Compound; Space group; Case; Functional; Calculated E_gap [eV]
YAuAl2; Cmcm; -; DFT (r2SCAN); 0.0
F6 Si1 Tl2; No. 225; at the lattice parameters of Cs2SiF6; v2-sregTM; 5.0
ordered Ge0.75Sn0.25; No. 166; -; HISS+SOC; 0.0
TiPtSi; F-43m; -; GW (G0W0@r²SCAN); 1.4